Simulation summary

| crystal | system | functional | remark | mean length of the stretching bonds [Å] |
|---|---|---|---|---|
| α-cristobalite SiO2(101) with 4.9 single silanols per nm² | band of the Si-O stretch of OH bonded to Hf and Si (mixed with the torsion of OH bonded to Si; 2 modes per cell) at the reacting site before the step Hf-O-H* + ZnEt2 → Hf-O-ZnEt* + C2H6 (earlier: HfCl4 binds at O-H and loses Cl as HCl, then H2O replaces the grafted group's Cl with OH, releasing HCl (three times)), 1.6 nm² cell | PBEsol | - | 1.679 |
| β-Si3N4(0001) with 6.0 NH2 and 6.0 NH per nm² | band of the antisymmetric N-H stretch of hydrogen-bonded NH2 bonded to Hf and Si (one mode per cell) at the reacting site after the step N-HfCl3* + N2H4 → N-HfCl2(NHNH2)* + HCl (earlier: HfCl4 binds at N-H and loses Cl as HCl), 1.5 nm² cell | PBEsol | the product may have lower forms | 1.028 |
| ruthenium(0001) carrying a quarter monolayer of oxygen in hcp hollows, (2×2) | band of the antisymmetric Ru-C stretch of CH bonded to two C and Ru (mixed with the skeletal bend at CH bonded to two C and Ru; the higher in wavenumber of 2 such; one mode per cell) at the reacting site after the step RuCp2 → C10H9Ru* + H* (RuCp2 dissociates at a C-H bond of a ring), A_cell = 1.0 nm² | rev-vdW-DF2 | the product may have lower forms | 2.176 |
| aminated monoclinic HfO₂(001) with 3.8 bridging NH₂ and 3.8 bridging OH per square nanometre | band of the N-H stretch of weakly hydrogen-bonded NH bonded to two Hf and Si (one mode per cell) at the reacting site after the step N-H* + SiMe3(NMe2) → N-SiMe3* + HNMe2, A_cell = 1.1 nm² | PBEsol | the product may have lower forms | 1.036 |
| amorphous InGaZnO4 with 6.9 OH per nm² | band of the symmetric C-H stretch of CH3 bonded to Sn (2 modes per cell) at the reacting site after the step O-SnMe3* + H2O → O-SnMe2(OH)* + CH4 (earlier: SnMe4 binds at O-H and loses Me as CH4), 1.2 nm² cell | PBEsol | one small patch, and a learned potential made the glass; another conformer than in r2SCAN+rVV10; the product may have lower forms | 1.101 |
| Si(100)-(2×1), with one H on each dimer atom | band of the C-H stretch of CH bonded to two C and Ru (4 modes per cell) at the reacting site after the step Si-H* + Ru(EtCp)(dmpd) → Si-Ru(EtCp)* + Hdmpd (dmpd = 2,4-dimethylpentadienyl), 1.2 nm² cell | PBEsol | the product may have lower forms | 1.092 |